rev-vdW-DF2 predicts that SiClN(CH₃)₂(ads) → SiN(CH₃)₂(ads) + Cl(ads) on HfSi(210) (Si termination, b < c < a setting) has a Si-Cl distance in the transition state (breaking bond) of 2.73 Å, a magnitude of the transition state's imaginary frequency (rigid slab) of 89 cm-1, a net Bader charge on the adsorbate in the transition state of -0.79 e and a zero-point correction to the forward barrier of -0.03 eV.
PBE0-D3(BJ)/SMD//B3LYP-D4 gives the aqueous reaction of the OH⁻ ion with HfF₃-NH₂ (a model cluster for the oxidised surface of hafnium nitride) that breaks the Hf–N bond (3 additional explicit water molecules, 1 M etchant, hydrolysis) (remark: this method missed its lab check; includes the metal's uptake of water; the metal may hold too few waters) a Gibbs energy of the reactant complex relative to the separated reactants (25 °C) of -183.3 kJ/mol, a Gibbs energy of the transition state relative to the separated reactants (Hf-N breaks, 25 °C) of -128.4 kJ/mol and a Gibbs energy of the product complex relative to the separated reactants (25 °C) of -175.6 kJ/mol.
r²SCAN ΔSCF on r²SCAN+rVV10 geometries gives a C atom (in C4H10N; bonded to N and 3 C) of the adsorbed product of the step SiH2(NHtBu)2 → SiH2(NHtBu)* + NHtBu* on bare TiN (100) substrate (adsorbate coverage of 0.86 per nm²) (remark: its lab check passed, but had no case like this; the program warned about the relaxation's electronic state; the product may have lower forms; the hole is probably overscreened in this small cell) a core-level C 1s binding energy (from the Fermi level, calibrated to one measured line) of 286.99 eV.
binary-encounter-Bethe (BEB) theory on G0W0 levels//ωB97X-D3(BJ) gives gaseous BH(OMe) (name: hydrido(methoxo)boron) (remark: not checked against measurements) an electron-impact ionization rate coefficient (Maxwellian electrons, kT = 2 eV) of 2.6e-16 m³/s, an electron-impact ionization rate coefficient (Maxwellian electrons, kT = 3 eV) of 1.6e-15 m³/s, an electron-impact ionization rate coefficient (Maxwellian electrons, kT = 5 eV) of 9.3e-15 m³/s and an electron-impact ionization rate coefficient (Maxwellian electrons, kT = 10 eV) of 4.7e-14 m³/s.
HSE06 predicts that Ir on Si's site in β-Si3N4 (P63/m) (charge -2, spin 1/2, about C1 symmetry, nucleus: Ir with 5 N at 2.01 to 2.43 Å, part of the defect and with the most spin) (remark: transition-metal guests' couplings missed their lab check; the ground state is unsure; much of the isotropic part may be the PAW potential's error; the PAW potential made test molecules' isotropic parts too large; the orbital term is left out, and may be large; the isotropic part lacks core polarization; in a test radical the isotropic part was over 25% off the all-electron value) has an isotropic ¹⁹³Ir hyperfine coupling a of 6.99 MHz.
r²SCAN-D4//ωB97X-D3(BJ) predicts that the gas-phase protolysis Ir(CH2CHCHCH2)Cp + HCl → Ir(CH2CHCHCH2)Cl + CpH (remark: the same calculation in ωB97M-V missed its lab check on activation energies; the saddle lies below the separated products) has an activation enthalpy at 298 K (from separated reactants, singlet path) of 86.2 kJ/mol.
r2SCAN predicts that an O atom (bonded to 1 In and 3 Zn at 1.91 to 2.22 Å) (the lower in coupling of 2 such) in a-In-Zn-O (cation ratio In:Zn = 1:5) (quenched, defect-free, sample ID 4) (remark: such values missed their lab check; a learned potential made the glass) has a quadrupole coupling C_Q of ¹⁷O of 2.41 MHz and a field-gradient asymmetry η of 0.70.
RPBE//r²SCAN+rVV10 gives the ligand transfer O* + SO2Cl2 → O-SO2Cl* + Cl*, which hands Cl to a top Hf atom (originally bonded to 5 O) on uncovered amorphous HfO₂ surface (periodic surface cell, 1.19 nm² in area) (remark: not checked against measurements; one patch of a glass that a learned potential made) an activation barrier (from the adsorbed state) of 0.76 eV, a transition-state energy (relative to the separated reactants) of 0.92 eV and a reverse barrier of 2.29 eV.
PBEsol ΔSCF on r²SCAN+rVV10 geometries predicts that a Cl atom (in ClSi; bonded to Si) of reacted Si2Cl6 (split into Cl3Si (on Pd), 2 × Cl (on Pd) and ClSi (on Pd)) on clean (111) surface of palladium (adsorbate coverage of 0.95 per nm²) (remark: its lab check passed, but had no case like this; other products may be lower) has a core-level Cl 2p3/2 binding energy (from the Fermi level, calibrated to one measured line) of 199.08 eV.
r²SCAN-D4//ωB97X-D3(BJ) predicts that the homogeneous gas-phase protolytic reaction between BH(CH₃)₂ and H₂ producing BH₂CH₃ and CH₄ has a reaction enthalpy at 298 K of 1.7 kJ/mol.
r²SCAN+rVV10 predicts that the reaction Si-O + CH3OH → Si-OCH3 + H-O of one molecule with one Si-O bond in HfSiO₄ glass (single representative site, bond length 1.63 Å, bond angle 137° at the leaving O, nearest neighbors 4 O for the attacked Si and 1 Si and 1 Hf for the leaving O) (remark: barely checked against measurements; a learned potential made the glass; other bonds change too; probably about 0.2 eV too low, to judge by coupled cluster on molecules; the search is unsure in glasses with a metal; the highest of 2 saddles; the attacked bond doesn't fully break; a higher saddle may lie on the way) has a transition-state energy (relative to the free gas and the empty glass) of 1.98 eV.
HSE06 on r²SCAN geometries predicts that a Ga atom (bonded to 4 O; 3.73 Å from the defect) at an O vacancy (charge +2; the missing O was bonded to 2 Ga and 1 Zn; nearest metals Ga at 1.8 Å, Zn at 2.3 Å, Ga at 2.4 Å, Ga at 3.1 Å and Ga at 3.1 Å) in a-Ga-Zn-O (cation ratio Ga:Zn = 2:1) (remark: such values missed their lab check; a learned potential made the glass) has a quadrupole coupling C_Q of ⁷¹Ga of -16.9 MHz.
HSE06 predicts that interstitial Fe in diamond-cubic Ge (Fd-3m) (at the measured lattice, charge +1, spin 3/2, about C3v symmetry, nucleus: Ge with 4 Ge at 2.44 to 2.49 Å and 1 Fe at 2.92 Å, 2.92 Å from the atom with the most spin, mean of 3 alike) (remark: the isotropic part lacks core polarization) has a principal ⁷³Ge hyperfine value (smallest in size) of -2.81 MHz, a principal ⁷³Ge hyperfine value (middle in size) of -3.25 MHz and a principal ⁷³Ge hyperfine value (largest in size) of -3.47 MHz.
optB88-vdW//rev-vdW-DF2 gives the reaction Al(CH₃)₃* → Al(CH₃)₂* + CH₃* on the Al/Sc termination of Al₃Sc(111) precovered by I at 5.2 per nm² (slab area 1.16 × 10⁻¹⁴ cm² per cell) (remark: the same calculation in rev-vdW-DF2 missed its lab check on clean surfaces' barriers; the layer rearranges into a higher form than its reference, and a lower one may exist) an activation barrier from the adsorbed reactant of 0.57 eV, a reverse activation barrier from the separately adsorbed products of 0.71 eV and an energy of the transition state relative to the gas-phase reactant of -0.11 eV.
r²SCAN+rVV10 predicts that the reaction Na-O + H2 → Na-H + H-O of one molecule with one Na-O bond in Na₂Si₂O₅ glass (one representative site: d(Na–O) = 2.24 Å, attacked Na neighbors 5 O, leaving O neighbors 1 Si + 3 Na, ∠Na–O–X = 86°, 116°, 120° from this bond) (remark: this method missed its lab check on reaction energies; a learned potential made the glass; other bonds change too; the search is unsure in glasses with a metal; the attacked bond doesn't fully break; includes a lasting rearrangement of the glass) has a reaction energy (from the free gas and the empty glass, negative if favourable) of 1.46 eV.
r²SCAN with HSE06 band edges gives K substituting for Pb in O3 Pb1 Zr1 (#55) (site 4h, CN = 8 (O), d_avg = 2.73 Å, growth conditions minimizing the defect's E_form, μ_K − μ_K(element) = -2.17 eV, μ_Pb − μ_Pb(element) = -1.39 eV) (remark: not checked against measurements) a formation energy with Fermi level at valence band top (charge +1) of 0.27 eV, a formation energy with Fermi level at valence band top (charge -1) of 1.15 eV and a formation energy with Fermi level in mid gap of -0.78 eV.